DFT results

Mo(110)/Hf-ended SrHfO3(010) was studied in r²SCAN+rVV10 with HSE06 band edges, where its barrier height ΦBn equals 1.91 eV.

Within r²SCAN+rVV10 with HSE06 band edges, Ag(110) [Fm-3m] on top of BaMgF4(010) [Cmc2_1] (remark: this method failed a lab check: a barrier's change between two metals on one substrate) is found to have a barrier height ΦBn of 2.75 eV and a barrier height ΦBp of 6.72 eV.

Within r²SCAN+rVV10 with HSE06 band edges, NbN(100) [Fm-3m] on top of Li2Te(110) [Fm-3m] (remark: this method failed a lab check: a barrier's change between two metals on one substrate) is found to have a barrier height ΦBn of 1.23 eV and a barrier height ΦBp of 1.69 eV.

Within r²SCAN+rVV10 with HSE06 band edges, Ag(100) [Fm-3m] on top of LaCuO2(01-12) [R-3m] (remark: this method failed a lab check: a barrier's change between two metals on one substrate) is found to have a barrier height ΦBn of 1.36 eV and a barrier height ΦBp of 2.46 eV.

NiB(010) [Cmcm] on top of ZrO2(001) [P4_2/nmc] was studied in r²SCAN+rVV10 with HSE06 band edges (remark: this method failed a lab check: a barrier's change between two metals on one substrate), where its barrier height ΦBn equals 1.59 eV and its barrier height ΦBp equals 4.10 eV.

Within r²SCAN with HSE06 band edges, La deposited on AlSb(001) (remark: this method failed a lab check: a barrier's change between two contacts on one III–V crystal; this method failed a lab check: a barrier's change between two nitrides or other such compounds on Si or Ge) is found to have a barrier height ΦBn of 0.433 eV and a barrier height ΦBp of 1.14 eV.

Within r²SCAN+rVV10 with HSE06 band edges, ScPt(110) [Pm-3m] on top of La2O3(0001) [P-3m1], coincidence cell 2 (remark: this method failed a lab check: a barrier's change between two metals on one substrate) is found to have a barrier height ΦBn of 1.37 eV and a barrier height ΦBp of 3.90 eV.

TaB(010) [Cmcm] on top of ZnSe(110) [F-43m] was studied in r²SCAN+rVV10 with HSE06 band edges (remark: this method failed a lab check: a barrier's change between two metals on one substrate), where its barrier height ΦBn equals 0.728 eV and its barrier height ΦBp equals 1.61 eV.

Within r²SCAN+rVV10 with HSE06 band edges, NiAl(110) [Pm-3m] on top of Te2SO7(110) [Pmn2_1] (remark: this method failed a lab check: a barrier's change between two metals on one substrate) is found to have a barrier height ΦBn of 2.35 eV and a barrier height ΦBp of 2.47 eV.

Within r²SCAN with HSE06 band edges, Tl deposited on InAs(100) (remark: this method failed a lab check: a barrier's change between two contacts on one III–V crystal; this method failed a lab check: a barrier's change between two nitrides or other such compounds on Si or Ge) is found to have a barrier height ΦBn of -0.182 eV and a barrier height ΦBp of 0.431 eV.

P63mc MoN(10-10) on Pm-3m KZnF3(100) was studied in r²SCAN+rVV10 with HSE06 band edges (remark: this method failed a lab check: a barrier's change between two metals on one substrate), where its barrier height ΦBn equals 1.55 eV and its barrier height ΦBp equals 4.82 eV.

P6/mmm TaB2(10-11) on F-43m ZnTe(110) was studied in r²SCAN+rVV10 with HSE06 band edges (remark: this method failed a lab check: a barrier's change between two metals on one substrate), where its barrier height ΦBn equals 1.17 eV and its barrier height ΦBp equals 0.862 eV.

TiC(100) [Fm-3m] on top of YInO3(10-10) [P6_3cm] was studied in r²SCAN+rVV10 with HSE06 band edges (remark: this method failed a lab check: a barrier's change between two metals on one substrate), where its barrier height ΦBn equals 0.985 eV and its barrier height ΦBp equals 2.59 eV.

YZn(100) [Pm-3m] on top of LaN(100) [Fm-3m] was studied in r²SCAN+rVV10 with HSE06 band edges (remark: this method failed a lab check: a barrier's change between two metals on one substrate), where its barrier height ΦBn equals -0.478 eV and its barrier height ΦBp equals 1.12 eV.

Within r²SCAN+rVV10 with HSE06 band edges, Rh(001) on SiO2(0001) (quartz structure) is found to have a barrier height ΦBn of 2.87 eV.

Within r²SCAN+rVV10 with HSE06 band edges, Rh(110) [Fm-3m] on top of YTaO4(001) [P2/c], coincidence cell 2 (remark: this method failed a lab check: a barrier's change between two metals on one substrate) is found to have a barrier height ΦBn of 1.83 eV and a barrier height ΦBp of 3.80 eV.